Calculated properties

With r2SCAN+rVV10, we obtain for a vertical SbI3/MoSi2N4 heterostructure of monolayers a binding energy of 13.79 meV/Å², a spacing of 3.535 Å and an interface dipole of 0.066 eV.
Calculations on Ag(111) on SrO(001) (rock salt structure) with r2SCAN+rVV10 yield a spacing of 2.87 Å.
With r2SCAN+rVV10, we obtain for ZnWO4(010) (P2/c) on a SiO2(01-11) (P3221) substrate a work of separation of 0.64 J/m², a shortest distance across of 1.66 Å and an interface dipole of -0.79 eV.
With r2SCAN+rVV10 with HSE06 band edges, we obtain for Ni2Si(001) (Pnma)/Bi2Ti4O11(100) (C2/c) (remark: this method failed a lab check: a barrier's change between two metals on one substrate) an electron barrier of 0.35 eV and a hole barrier of 3.21 eV.
Calculations on Mg in place of Ga at the interface of Al(001) on GaAs(001), ending in As (1.56×10¹⁴ per cm²) with DFT (r2SCAN) (remark: the Fermi level reaches a band edge; an idealized interface; this method failed its lab check on Si and Ge) yield a shift of the electron barrier (doped less clean) of 0.47 eV.
Calculations on C-doped Ti5Si3(10-11)/Si(001) interface (C on Si site) (2D concentration of 1.69×10¹⁴ atoms per cm²) with DFT (r2SCAN) (remark: another sort of site lies lower; the contact is strongly strained; a lone dopant may differ; an idealized interface; this method failed its lab check) yield a segregation energy (from the interior of Si) of -1.03 eV, a segregation energy (from the interior of Ti5Si3) of -1.10 eV and a partition energy (inside Ti5Si3 less inside Si) of 0.08 eV.
With r2SCAN+rVV10, we obtain for Mg(OH)2(0001) (P-3m1) on a Mo(110) (Im-3m) substrate (remark: this method missed its lab check) a static permittivity of the film's bulk crystal along the normal of 4.10 and an electronic permittivity of the film's bulk crystal along the normal of 2.56.
Calculations on C49-TiSi2 on SiGe(001) with r2SCAN with HSE06 band edges yield an electron barrier of 0.65 eV and a hole barrier of 0.39 eV.